Calculated properties

| Crystal | Space group | System | Theory | Remark | Result |
|---|---|---|---|---|---|
| reaction MoHCp(CO)* → MoH(CO)* + (Cp)* on Mo(110) | - | - | RPBE//rev-vdW-DF2 | this method puts whole depositions too far uphill | ΔE_rxn (species adsorbed separately) 0.66 eV |
| the gas-phase dissociative electron attachment e⁻ + SiF(NMe2) → SiF + NMe2⁻ | - | - | r2SCAN-D4//ωB97X-D3(BJ) | not checked against measurements | thermochemical threshold Eth(0 K) 3.57 eV |
| amorphous Si3N4 with 4.3 NH2 and 4.3 NH per nm² | - | reaction N-H* + Hf(NMe2)4 → N-Hf(NMe2)3* + HNMe2 (first ligand exchange), 1.16 nm² surface cell | transition-state theory on rev-vdW-DF2//r2SCAN+rVV10 | r2SCAN+rVV10 missed its lab check on barriers; a more strongly bound state lies off this path; its edge-sharing tetrahedra may be unusually reactive; one patch of a glass that a learned potential made | log₁₀ of the first-order rate constant for reaction from the adsorbed state, in s⁻¹, at 100 °C 9.2; log₁₀ of the first-order rate constant for reaction from the adsorbed state, in s⁻¹, at 200 °C 9.9; log₁₀ of the first-order rate constant for reaction from the adsorbed state, in s⁻¹, at 300 °C 10.3; log₁₀ of the first-order rate constant for reaction from the adsorbed state, in s⁻¹, at 400 °C 10.6 |
| orthorhombic Hf0.5Zr0.5O2(100) on amorphous SiO2 | - | O atom (bonded to 2 Zr at 2.04 to 2.25 Å and 2 Hf at 2.24 to 2.28 Å; 2.3 Å from the defect's centre; 2.4 Å into the orthorhombic Hf0.5Zr0.5O2 from the interface) at an O vacancy (charge 0; 3.0 Å into the orthorhombic Hf0.5Zr0.5O2 from the interface) in a stack | r2SCAN ΔSCF on HSE06 geometries | atoms' shifts narrowly missed their lab check; one small model of the interface; the alloy is an ordered stand-in | XPS binding-energy shift of O 1s from the same atom's defect-free value 0.00 eV |
| beta-Ga2O3 | C2/m | interstitial Al, with the pure elements as reservoirs | rev-vdW-DF2 with HSE06 band edges | a lower state may be missing; an unsure finite-size correction; not checked against measurements | formation energy ΔEf with the Fermi level at the center of the bandgap -3.01 eV; thermodynamically stable charge state at EF = E_VBM + Eg/2 3 e |
| GeAsSe | Pnna | oxygen at an interstitial site (O_{i}) | r2SCAN+rVV10 | - | Bader charge of the O atom in charge state 0 -1.21 e; Bader charge of the O atom in charge state -2 -1.25 e |
| Pt3Sb | I4/mmm | relaxed using the r2SCAN functional | LAK | - | ⟨vF⟩ 4.84 ×10⁵ m/s |
| TiCp(OMe)3 adsorbed on bare Cu(111) | - | molecular adsorption, coverage 1.14 nm⁻² | r2SCAN+rVV10 | - | sum of the net atomic Bader charges over the adsorbate -0.11 e; work function shift upon adsorption -1.39 eV |
| diamond cubic Si | Fd-3m | Se on Si's site, in its lowest form at each charge | r²SCAN | - | defect relaxation volume for q = 0 4.2 Å³; formation energy sensitivity to equibiaxial tensile strain in the (001) plane for the defect with charge 0, ∂E_form/∂ε -32 meV/%; formation energy change per unit tensile strain under [110] uniaxial stress, defect charge 0 -15 meV/% |
| amorphous SiO2 surface with an OH density of 4.1 nm⁻² | - | reaction O-H* + Ru(tmm)(CO)3 → O-Ru(CO)3(tmm·H)* (Ru(tmm)(CO)3 = tricarbonyl(trimethylenemethane)ruthenium) at a full inhibitor layer of acetic acid (bound by AcOH + OH* → C2H3O2* + H2O; 3.4 per nm²), less one molecule per cell,, 1.45 nm² supercell | r2SCAN+rVV10 | one patch of a glass that a learned potential made; the slab has a lower form | QTAIM charge of the reacting O atom at the transition state -1.54 e; QTAIM charge of the reacting H atom at the transition state 0.24 e; QTAIM charge of the reacting Ru atom at the transition state 0.98 e; QTAIM charge of the reacting C atom at the transition state -0.19 e |
| a-In-Ga-O (In:Ga = 1:5) containing an H_i defect | - | N = 180 atoms, sample 2, EF − E_CBM = 0, with respect to ½H2 | r²SCAN | a learned potential made the glass; not checked against measurements | formation energy of the most favorable site in the +1 charge state -0.70 eV; lowest formation energy over sites at charge -1, considering only hydride configurations at -1 0.50 eV |
| Ca-doped polar orthorhombic ZrO2 (Pca2₁) with Ca on 3.12% of cation sites and charge-compensating vacancies on 1.56% of O sites | - | lattice-matched to the polar phase's (001) plane under 0% biaxial strain, own minimum-energy orientation, cation disorder from a single Zr31CaO63 SQS | r²SCAN | not checked against measurements | shortest cell edge in the pseudocubic setting 5.076 Å; intermediate pseudocubic lattice parameter 5.117 Å; length of the longest pseudocubic cell edge 5.288 Å |
| gas-phase dissociative electron attachment e⁻ + MoO2Cl(OEt) → MoOCl(OEt)⁻ + O | - | - | B2GP-PLYP-D3(BJ)//ωB97X-D3(BJ) | not checked against measurements | thermochemical threshold Eth(0 K) 5.17 eV |
| Ca atom dissolved interstitially in amorphous InGaZnO4 | - | EF halfway between the valence and conduction band edges | DD-PBE0 on r2SCAN geometries | not checked against measurements; a learned potential made the glass | thermodynamically stable charge state 2 e |
| substitutional Ag on the Mo site in freestanding 2H-MoS2 monolayer | - | - | HSE06 | such values missed their lab check | (1−/2−) CTL above the VBM 2.51 eV; (1−/2−) CTL below the CBM -0.29 eV; position of the -1/-2 defect transition level relative to E_vac -3.86 eV |
| the aqueous conversion of [Zn(C3H4N2)(OH)(H2O)3]⁺ (trigonal bipyramidal, singlet, ligand bound by 1 ring N, protonated at ring N) to [Zn(C3H4N2)(OH)(H2O)2]⁺ (tetrahedral, singlet, ligand bound by 1 ring N, protonated at ring N) | - | balanced by liquid water; ligand, in any protonation state: imidazole | LC-ωPBE-D3(BJ)/SMD//B3LYP-D4 with no outer waters | not checked against measurements | ΔG⦵ at 25 °C -9.7 kJ/mol |
| the gas-phase reaction GeH3(NiPr2) → GeH2 + HNiPr2 | - | - | CCSD(T)//PBE0-D3(BJ) | not checked against measurements | reaction enthalpy at 298 K 138.1 kJ/mol |
| the reactant complex of the gas-phase ligand exchange Al(CH3CH(CH3)O)(CH3)2 + Zn(C2H5)2 → Al(CH3CH(CH3)O)(C2H5)(CH3) + Zn(C2H5)(CH3) | - | singlet | PW6B95-D3(BJ)//ωB97X-D3(BJ) | not checked against measurements | enthalpy relative to the separated reactants at 298 K -85.3 kJ/mol |
| HNEtMe adsorbed on bare CoSi2(111), ending in a Si-Co-Si trilayer | - | molecular adsorption, coverage 0.91 nm⁻² | r2SCAN+rVV10 | - | sum of the net atomic Bader charges over the adsorbate -0.02 e; work function shift upon adsorption -1.37 eV |
| Al2Ti | Cmmm | (101) top surface, current along [10-1], single crystal with fully diffuse surfaces, with the a axis shorter than b | r2SCAN + a Boltzmann size-effect model | not checked against measurements; its bulk resistivity comes from a calculation that missed its lab check | resistivity at 295 K for a film thickness of 5 nm 39.5 μΩ·cm; resistivity at 295 K for a film thickness of 10 nm 28.4 μΩ·cm; resistivity at 295 K for a film thickness of 20 nm 22.5 μΩ·cm |
| amorphous InGaZnO4 with a low mass density of 5.53 g cm⁻³ | - | In atom (bonded to 5 O; 3.76 Å from the defect) at interstitial H (charge -1; as H on metal; nearest metals Ga at 1.5 Å, Ga at 2.5 Å, Zn at 2.8 Å, Ga at 3.3 Å and Ga at 3.4 Å) | r²SCAN | such values missed their lab check, which had only other elements; a learned potential made the glass; usually not the lowest form at this charge; includes a lasting rearrangement of the glass | ¹¹⁵In nuclear quadrupole coupling constant (C_Q) 166 MHz; quadrupole asymmetry parameter η 0.76 |
| S-phase MgCuAl2 | - | - | RPBE | not checked against measurements | specific Sharvin conductance, (111) plane 0.643 ×10¹⁵ S/m²; mean ballistic G/A, averaged over all planes 0.607 ×10¹⁵ S/m² |
| bare Ir(111) surface | - | reaction H2 → H* + H* (dissociative adsorption), 1.02 nm² surface cell | r2SCAN+rVV10 | - | ΔZPE_ads before reaction 0.03 eV; ZPE correction to the reaction energy, separated reactants → product 0.07 eV |
| TiN(111) terminated by a full O overlayer where the next N plane would sit, with one H per three O | - | reaction H2 → H* + H*, cell footprint 0.93 nm², gas pressure set to 10 Pa | transition-state theory on optB88-vdW//r2SCAN+rVV10 | r2SCAN+rVV10 missed its lab check on barriers; with estimated vibrations | log10[k(250 °C)/s⁻¹] for the adsorbed precursor state reacting -15.4 |
| chlorinated monoclinic HfO2(-111) surface at a Cl coverage of 9.2 nm⁻² | - | reaction Hf* + Cl* + CH3SH(g) → Hf(SCH3)* + HCl(g) at a top Hf atom (originally bonded to 4 O and 3 Cl), 1.31 nm² surface cell | rev-vdW-DF2//r2SCAN+rVV10 | not checked against measurements; includes the strain of a crowded layer; may include a rearrangement of the surface | energy of reaction for ligand uptake -0.22 eV |
| AlN (wurtzite), Sc content 41.7% of cation sites | - | (0001) film, in-plane biaxial strain 0%, a single quasi-random Al28Sc20N48 configuration | LDA | not checked against measurements | ε11^S (static, ⊥ c) 10.18; ε∥(0) for E ∥ c at fixed strain 15.75 |
| TaN | P-62m | neutral Ta vacancy | RPBE on r2SCAN geometries | not checked against measurements | defect formation energy with the Ta chemical potential set to bulk Ta 2.15 eV |
| the aqueous cleavage of the Si-N bond of Si(OH)3-NHSi(OH)3 (a cluster model of silicon nitride) by acid hydrolysis with H3O⁺ | - | 3 further explicit waters, etchant at 1 mol/L, associative path | LC-ωPBE-D3(BJ)/SMD//B3LYP-D4 | this method missed its lab check; ωB97M-V's Si-N barriers are far below those from measured etch rates | effective activation Gibbs energy at 25 °C (maximum rise above the lowest preceding minimum, reactants included) 44.1 kJ/mol; log10 of the pseudo-first-order Eyring rate constant per bond in s⁻¹ at 25 °C and 1 mol/L etchant 5.1 |
| gas-phase dissociation GaMe2(SiH3) → GaMe2 + SiH3 | - | - | ωB97M-V//ωB97X-D3(BJ) | not checked against measurements | BDE at 0 K 2.96 eV |
| Ni2Sc | Fd-3m | relaxed using the r2SCAN functional | r²SCAN | - | ρ₀λ figure of merit in the constant-mean-free-path approximation 14.0 ×10⁻¹⁶ Ω m² |
| bare C54-TiSi2(001) | - | reaction [C5H7O2]* + Hf(NMe2)4 → NMe2* + [C5H7O2]Hf(NMe2)3* (Hf(NMe2)4 = tetrakis(dimethylamido)hafnium) at a full inhibitor layer of acetylacetone (enol) (bound by Hacac → C5H7O2* + H*; 2.6 per nm²), 1.57 nm² cell, gas at 10 Pa | transition-state theory on rev-vdW-DF2//r2SCAN+rVV10 | not checked against measurements; from a constrained structure, not a true saddle; other bonds change too; the product can fall back, so it assumes a further step that takes 1 s; the slab has a lower form; with estimated vibrations | log10 of the site-normalised net rate (s⁻¹) at 150 °C, parallel reactions not considered -26.0; log10 of the site-normalised net rate (s⁻¹) at 250 °C, parallel reactions not considered -24.6; log10 of the site-normalised net rate (s⁻¹) at 350 °C, parallel reactions not considered -23.7 |
| polar orthorhombic (Pca21) HfO2 with In on 6.25% of the cation sites and Ta on 6.25% of the cation sites | - | zero pressure, single Hf28In2Ta2O64 SQS realization, uniform (no nucleation or domain walls) switching via Pbcm with through-plane O displacement past the cations | r2SCAN+rVV10 | - | VTS per cation 32.31 Å³; calculated VBM–CBM gap (at the transition state) 4.30 eV |